* rock-salt LiH, +1.8% shear deformation between [110] and [001]: GGA-PBEsol average nearest-neighbor distance 1.987 Å, shortest bond length from H to its first coordination sphere 1.987 Å, longest center-to-vertex distance in the H coordination polyhedron 1.987 Å
* InScO3 (P63/mmc), under biaxial strain of +1.5% in the (0001) plane, other dimensions fixed: GGA-PBEsol average nearest-neighbor distance 2.097 Å, shortest bond length from Sc to its first coordination sphere 2.006 Å, longest center-to-vertex distance in the Sc coordination polyhedron 2.113 Å